TPSS predicts that cubic perovskite magnesium zirconium trioxide has a mean atomic volume of 13.8 Å³/atom.
GFN1-xTB (tight binding) predicts that ordered Sn$_{0.125}$Si$_{0.875}$ (Amm2) (on the lattice of GeSi7) has an electronic DOS in a window of about ±0.2 eV centered on the Fermi energy of 0.039 states/eV per atom.
PBE+D3(BJ) predicts that paraguanajuatite (bismuth triselenide) (+0.8% biaxial strain in the (0001) plane) has an out-of-plane strain ε$_⊥$ for the (0001) orientation of -0.895 %.
PBE predicts that ScGa$_2$AlO$_6$ (R3) has a calculated density of 5.012 g/cc, an avg. NN distance r$_{NN}$ of 1.939 angstrom, a length of lattice vector a of 5.072 angstrom, a unit-cell parameter c of 13.71 angstrom and a mean Sc-site bond distance (CN = 6) of 2.133 angstrom.
PBEsol predicts that NiAs-type RhBi has an electronic DOS in a window of about ±0.2 eV centered on the Fermi energy of 0.672 states/eV per atom and a mean carrier speed at the Fermi energy of 6.208 10⁵ m/s.
PBE gives tetranickel nitride (Pm$\bar{3}$m) a mean atomic volume of 10.5 Å³/atom.
PBE predicts that CuPt-type In$_{0.5}$Ga$_{0.5}$As (remark: doubtful) has a Hill-averaged shear modulus G$_H$ of 29.78 GPa, a modulus of elasticity (Hill average) of 75.27 GPa, a ν$_H$ of 0.264, an empirically predicted hardness H$_V$ of 4.496 GPa, a longitudinal acoustic velocity (polycrystalline average) of 4.225 km/s and a polycrystalline transverse sound velocity of 2.393 km/s.
PBE predicts that SnAs$_2$S$_2$Te$_2$ (I$\bar{4}$m2) has an electronic DOS in a window of about ±0.2 eV centered on the Fermi energy of 0.605 states/eV per atom.
rigid-ion Morse (force field) gives ordered Sn$_{0.5}$Si$_{0.5}$O$_2$ (F$\bar{4}$3m) a longitudinal acoustic velocity (polycrystalline average) of 7.049 km/s, a polycrystalline transverse sound velocity of 3.003 km/s and a θ$_D$ from elastic constants of 357.9 K.
r2SCAN gives InBNP (P3m1) a Hill-averaged shear modulus G$_H$ of 80.40 GPa, a modulus of elasticity (Hill average) of 201.9 GPa, an elastic stiffness constant C$_{11}$ of 256.5 GPa, an elastic stiffness constant C$_{12}$ of 69.12 GPa, an elastic stiffness constant C$_{13}$ of 54.97 GPa and an elastic stiffness constant C$_{33}$ of 381.9 GPa.
optB86b-vdW predicts that LiPtCd$_2$ (Fm$\bar{3}$m) has a lowest optical phonon frequency at Γ (imaginary shown as negative) of 124.0 1/cm.
PBEsol gives hexagonal Laves phase TaCr$_2$ (at 5 GPa) a ΔV/V of -1.824 %.